formula, case, theory, remark, result
N at the Ru(0001)/Si-terminated 3C-SiC(111) coincidence interface, "preferred site, area per solute 0.76 nm², surface cell ratio 4:3, relative rotation 30°, residual SiC strain 1.4% / 1.4%", r2SCAN, "an idealized interface, with no sites tried inside the SiC", minimum N-Si distance from the solute 1.75 Å; minimum N-Ru distance from the solute 1.89 Å; Bader charge of solute N -1.43 e; Voronoi atomic volume of segregated N 9.9 Å^3
N on an interstitial site at the (131) twin boundary in C54-structured TiSi₂, "most stable site, one solute atom per 0.73 nm², with a the shortest axis and c the longest", r2SCAN, -, minimum N-Si distance from the solute 1.81 Å; minimum N-Ti distance from the solute 2.04 Å; Bader charge of solute N -2.32 e; Voronoi atomic volume of segregated N 8.6 Å^3
interstitial N at the metastable form of the coincidence interface of Si-terminated NiSi2(111) with N-terminated TiN(111), "most stable site, one solute atom per 0.88 nm², matched at 7:12 surface cells, rotated by 10.9°, TiN strained by -2.8% and -2.8%", r2SCAN, "an idealized interface, with no sites tried inside the TiN; the clean interface may be only metastable", minimum N-Si distance from the solute 1.66 Å; minimum N-Ni distance from the solute 2.01 Å; Bader charge of solute N -2.12 e; Voronoi atomic volume of segregated N 11.0 Å^3
B20 CoSi(001)/TiN(111) CSL heterointerface (Ti-terminated TiN) with interstitial N, "preferred site, area per solute 1.15 nm², surface cell ratio 6:15, relative rotation 0°, residual TiN strain 1.5% / -2.4%", r2SCAN, "an idealized interface, with no sites tried inside the TiN; the host has moments that may be an artifact; the interface was relaxed in a higher electronic state", minimum N-Si distance from the solute 1.76 Å; minimum N-Co distance from the solute 1.86 Å; minimum N-Ti distance from the solute 1.94 Å; Bader charge of solute N -1.91 e; Voronoi atomic volume of segregated N 8.5 Å^3
interstitial N at the coincidence interface of tetragonal MoSi2(110) with N-terminated WC-type TaN(0001), "most stable site, one solute atom per 0.71 nm², matched at 4:9 surface cells, rotated by 0.1°, TaN strained by 2.8% and 2.5%", r2SCAN, "an idealized interface, with no sites tried inside the TaN", minimum N-Si distance from the solute 1.72 Å; minimum N-Mo distance from the solute 2.34 Å; Bader charge of solute N -2.35 e; Voronoi atomic volume of segregated N 10.4 Å^3
interstitial N at the (211) twin boundary in C11b WSi2, "most stable site, one solute atom per 0.85 nm²", r2SCAN, -, minimum N-Si distance from the solute 1.75 Å; minimum N-W distance from the solute 2.03 Å; Bader charge of solute N -2.36 e; Voronoi atomic volume of segregated N 9.3 Å^3